First-principles data

At the PBEsol level, HfVO4 (I41md, No. 109) shows a density of states within about 0.4 eV of the Fermi level of 0.362 states/eV per atom, a spin polarisation near the Fermi level of 94.72 % and a largest spin moment on one atom of 0.975 μB.